{"compound": "MgBe2F6", "space_group": "I-42m", "method": "GGA-PBE", "average volume per atom [Å³/atom]": 22}